{"formula": "an isolated pair of neutral Ni and W atoms", "case": "lowest electronic state found, relative to the separate atoms", "xc": "scalar-relativistic PBE0", "remark": "not checked against measurements; lacks spin-orbit coupling, which matters here", "interaction energy (1 Å apart) [eV]": 135.3, "interaction energy (1.1 Å apart) [eV]": 80.41, "interaction energy (1.2 Å apart) [eV]": 47.69, "interaction energy (1.3 Å apart) [eV]": 28.11, "interaction energy (1.4 Å apart) [eV]": 16.34, "interaction energy (1.5 Å apart) [eV]": 9.167}